We ran optB86b-vdW on Mg2Al2S5 (P-3m1) and found that its theoretical density is 2.43 g cm⁻³ and its decomposition energy ΔE<sub>d</sub> (compound minus competing phases) is 35 meV per atom.
When Hg<sub>2</sub>BeTe<sub>3</sub> (Imm2, #44) is calculated with r2SCAN+rVV10, the theoretical density is 7.32 g cm⁻³ and the E<sub>coh</sub> per atom is 2.38 eV atom⁻¹.
We ran r2SCAN+rVV10 on perovskite calcium hafnium sulfide and found that its theoretical density is 4.84 g cm⁻³, its decomposition energy ΔE<sub>d</sub> (compound minus competing phases) is 19 meV per atom and its E<sub>coh</sub> per atom is 5.69 eV atom⁻¹.
We ran r2SCAN+rVV10 on RbMgCl3 (P63/mmc) and found that its theoretical density is 2.84 g cm⁻³, its decomposition energy ΔE<sub>d</sub> (compound minus competing phases) is -10 meV per atom and its E<sub>coh</sub> per atom is 3.62 eV atom⁻¹. When RbMgCl3 (6H, P63/mmc) is measured, the density is 2.77 g/cm³ (single crystal).
We ran r²SCAN on LiTi2O4 (C2/m) and found that its theoretical density is 3.73 g cm⁻³, its decomposition energy ΔE<sub>d</sub> (compound minus competing phases) is 46 meV per atom and its E<sub>coh</sub> per atom is 6.24 eV atom⁻¹.
We ran r²SCAN on Ti<sub>7</sub>Se (Fm-3m, #225) and found that its theoretical density is 5.19 g cm⁻³, its decomposition energy ΔE<sub>d</sub> (compound minus competing phases) is 217 meV per atom, its E<sub>coh</sub> per atom is 4.55 eV atom⁻¹ and its electronic density of states at the Fermi level N(E<sub>F</sub>) is 1.28 per eV per atom.
When Fe5Al4Si (P4/mmm) is calculated with r²SCAN, the theoretical density is 5.71 g cm⁻³, the decomposition energy ΔE<sub>d</sub> (compound minus competing phases) is 28 meV per atom, the E<sub>coh</sub> per atom is 4.47 eV atom⁻¹ and the electronic density of states at the Fermi level N(E<sub>F</sub>) is 0.39 per eV per atom.
When tetragonal Heusler Rh<sub>2</sub>FeSn is calculated with r²SCAN, the theoretical density is 10.57 g cm⁻³, the decomposition energy ΔE<sub>d</sub> (compound minus competing phases) is -22 meV per atom, the E<sub>coh</sub> per atom is 5.09 eV atom⁻¹ and the electronic density of states at the Fermi level N(E<sub>F</sub>) is 0.26 per eV per atom.
When zabuyelite (Li2CO3) (C2/c) is calculated with r²SCAN, the theoretical density is 2.12 g cm⁻³, the decomposition energy ΔE<sub>d</sub> (compound minus competing phases) is -230 meV per atom and the E<sub>coh</sub> per atom is 5.24 eV atom⁻¹. Measurements on it find a density of 2.1 g/cm³ (zabuyelite).
We ran r²SCAN on MnP-type PtGe (Pnma) and found that its theoretical density is 13.54 g cm⁻³, its decomposition energy ΔE<sub>d</sub> (compound minus competing phases) is -32 meV per atom, its E<sub>coh</sub> per atom is 5.25 eV atom⁻¹ and its electronic density of states at the Fermi level N(E<sub>F</sub>) is 0.24 per eV per atom.
We ran r²SCAN on Sc<sub>5</sub>HfN<sub>6</sub> (C2/m, #12) and found that its theoretical density is 5.93 g cm⁻³, its decomposition energy ΔE<sub>d</sub> (compound minus competing phases) is -12 meV per atom, its E<sub>coh</sub> per atom is 6.80 eV atom⁻¹ and its electronic density of states at the Fermi level N(E<sub>F</sub>) is 0.13 per eV per atom.
We ran r2SCAN+D4 on tetradymite (Bi<sub>2</sub>Te<sub>2</sub>S) (R-3m, #166) and found that its theoretical density is 7.26 g cm⁻³ and its decomposition energy ΔE<sub>d</sub> (compound minus competing phases) is -11 meV per atom. In the lab, it shows a density of 7.3 g/cm³ (tetradymite, natural mineral).
We ran r²SCAN on WSi (P4/nmm, #129) and found that its theoretical density is 12.55 g cm⁻³, its decomposition energy ΔE<sub>d</sub> (compound minus competing phases) is 6 meV per atom and its electronic density of states at the Fermi level N(E<sub>F</sub>) is 0.19 per eV per atom.
We ran r²SCAN on Ti<sub>16</sub>Al<sub>48</sub>B (Fm-3m, #225) (no spin) and found that its theoretical density is 3.42 g cm⁻³ and its electronic density of states at the Fermi level N(E<sub>F</sub>) is 0.559 per eV per atom.
We ran r2SCAN+rVV10 on arsenopyrite-type rhodium diantimonide and found that its theoretical density is 8.75 g cm⁻³, its decomposition energy ΔE<sub>d</sub> (compound minus competing phases) is -42 meV per atom and its E<sub>coh</sub> per atom is 4.32 eV atom⁻¹. In experiments on RhSb2 (P21/c), the density is 8.89 g/cm³ (X-ray).
We ran r2SCAN+rVV10 on Li<sub>2</sub>SrSnTe<sub>4</sub> (I-42m, #121) and found that its theoretical density is 4.79 g cm⁻³, its decomposition energy ΔE<sub>d</sub> (compound minus competing phases) is 21 meV per atom and its E<sub>coh</sub> per atom is 3.34 eV atom⁻¹.
We ran r²SCAN on LiBi<sub>3</sub>S<sub>5</sub> (C2/m, #12) and found that its theoretical density is 6.00 g cm⁻³, its decomposition energy ΔE<sub>d</sub> (compound minus competing phases) is -2 meV per atom and its E<sub>coh</sub> per atom is 3.18 eV atom⁻¹.
When Pt<sub>6</sub>Cu<sub>5</sub>As (C2/m, #12) is calculated with r²SCAN, the theoretical density is 15.47 g cm⁻³, the decomposition energy ΔE<sub>d</sub> (compound minus competing phases) is 93 meV per atom, the E<sub>coh</sub> per atom is 4.84 eV atom⁻¹ and the electronic density of states at the Fermi level N(E<sub>F</sub>) is 0.51 per eV per atom.
We ran r2SCAN+rVV10 on Y5SiTe4 (C2/m) and found that its theoretical density is 5.77 g cm⁻³, its decomposition energy ΔE<sub>d</sub> (compound minus competing phases) is 5 meV per atom, its E<sub>coh</sub> per atom is 5.17 eV atom⁻¹ and its electronic density of states at the Fermi level N(E<sub>F</sub>) is 0.39 per eV per atom.
When Ca<sub>4</sub>SnS<sub>5</sub> (I4/mmm, #139) is calculated with r2SCAN+rVV10, the theoretical density is 3.15 g cm⁻³, the decomposition energy ΔE<sub>d</sub> (compound minus competing phases) is 27 meV per atom and the E<sub>coh</sub> per atom is 4.83 eV atom⁻¹.
When Mg<sub>3</sub>SnV<sub>16</sub>O<sub>36</sub> (I4, #79) is calculated with r2SCAN+U, the theoretical density is 4.03 g cm⁻³ and the decomposition energy ΔE<sub>d</sub> (compound minus competing phases) is 78 meV per atom.
When CuRuO4 (Cmmm) is calculated with r²SCAN, the theoretical density is 6.29 g cm⁻³, the decomposition energy ΔE<sub>d</sub> (compound minus competing phases) is 24 meV per atom, the E<sub>coh</sub> per atom is 4.45 eV atom⁻¹ and the electronic density of states at the Fermi level N(E<sub>F</sub>) is 0.12 per eV per atom.
When FeBi<sub>2</sub> (I4/mcm, #140) is calculated with r²SCAN, the theoretical density is 10.98 g cm⁻³, the decomposition energy ΔE<sub>d</sub> (compound minus competing phases) is 360 meV per atom, the E<sub>coh</sub> per atom is 2.72 eV atom⁻¹ and the electronic density of states at the Fermi level N(E<sub>F</sub>) is 0.51 per eV per atom.
We ran r²SCAN on laurionite-type strontium hydroxide iodide and found that its theoretical density is 4.30 g cm⁻³, its decomposition energy ΔE<sub>d</sub> (compound minus competing phases) is -73 meV per atom and its E<sub>coh</sub> per atom is 4.10 eV atom⁻¹.
When MnGa<sub>4</sub> (Im-3m, #229) is calculated with r2SCAN+rVV10, the theoretical density is 6.49 g cm⁻³, the decomposition energy ΔE<sub>d</sub> (compound minus competing phases) is -25 meV per atom, the E<sub>coh</sub> per atom is 3.26 eV atom⁻¹ and the electronic density of states at the Fermi level N(E<sub>F</sub>) is 0.22 per eV per atom.
When Zr3Ru4Ga (P4/mmm) is calculated with PBEsol, the theoretical density is 9.68 g cm⁻³, the decomposition energy ΔE<sub>d</sub> (compound minus competing phases) is 23 meV per atom and the electronic density of states at the Fermi level N(E<sub>F</sub>) is 0.25 per eV per atom.
When Li<sub>3</sub>Ni<sub>4</sub>CrO<sub>8</sub> (C2/m, #12) is calculated with r2SCAN+U, the theoretical density is 5.18 g cm⁻³, the decomposition energy ΔE<sub>d</sub> (compound minus competing phases) is 38 meV per atom and the electronic density of states at the Fermi level N(E<sub>F</sub>) is 0.15 per eV per atom.
When Ca<sub>6</sub>Pd<sub>5</sub> (Immm, #71) is calculated with r2SCAN-L, the theoretical density is 4.90 g cm⁻³ and the electronic density of states at the Fermi level N(E<sub>F</sub>) is 0.39 per eV per atom.
When MgZr<sub>3</sub>Os<sub>2</sub> (P4/mmm, #123) is calculated with r2SCAN+rVV10, the theoretical density is 10.12 g cm⁻³, the decomposition energy ΔE<sub>d</sub> (compound minus competing phases) is 48 meV per atom, the E<sub>coh</sub> per atom is 6.52 eV atom⁻¹ and the electronic density of states at the Fermi level N(E<sub>F</sub>) is 0.21 per eV per atom.
When MgGa<sub>2</sub>GeN<sub>4</sub> (I-42m, #121) is calculated with r²SCAN, the theoretical density is 5.27 g cm⁻³, the decomposition energy ΔE<sub>d</sub> (compound minus competing phases) is 24 meV per atom and the E<sub>coh</sub> per atom is 4.47 eV atom⁻¹.
We ran r²SCAN on CaCu<sub>4</sub>P<sub>2</sub> (R-3m, #166) and found that its theoretical density is 5.74 g cm⁻³, its decomposition energy ΔE<sub>d</sub> (compound minus competing phases) is 38 meV per atom, its E<sub>coh</sub> per atom is 3.97 eV atom⁻¹ and its electronic density of states at the Fermi level N(E<sub>F</sub>) is 0.19 per eV per atom.
When Zn2GeS4 (I-42m) is calculated with r²SCAN, the theoretical density is 3.70 g cm⁻³, the decomposition energy ΔE<sub>d</sub> (compound minus competing phases) is 7 meV per atom and the E<sub>coh</sub> per atom is 3.39 eV atom⁻¹.